DFT results

crystal; symmetry; method; remark; result
Y12Al7Ge; I4/mcm; DFT (r2SCAN); metallic, and in good metals electrons carry most of the heat; "B/G ratio 1.46; P-wave velocity VP 5.30 km s⁻¹; S-wave velocity VS 3.17 km s⁻¹; Debye sound velocity vD 3.51 km s⁻¹; Debye temp. 351 K; minimum lattice thermal conductivity κ_min 0.73 W/m-K"
Eu3Ni13B2; P6/mmm; DFT (r2SCAN); -; density of electronic states at εF 1.09 per eV per atom
Li14Mn2S9; P-3; DFT (r2SCAN); -; "Bader partial charge averaged over Li sites 0.88 e; Bader partial charge averaged over Mn sites 1.13 e; Bader partial charge averaged over S sites -1.63 e"
Ag2CuHgCl6; P1; r2SCAN+rVV10; -; absolute value of the spin moment μS at the Cu site (SOC included) 0.54 Bohr magnetons